First-principles data

Task: estimate the SevenNet-0 (machine-learned potential) result for monoclinic Sr3Zn4Si2 (space group C2/m, monoclinic) (remark: without LO-TO splitting).
Answer: highest Γ-point phonon frequency 245 cm⁻¹

Task: estimate the DFT-PBEsol result for K2HgSiTe4 (space group I-42m) (remark: doubtful).
Answer: average ε∞ 8.494 and mean long-wavelength refractive index 2.914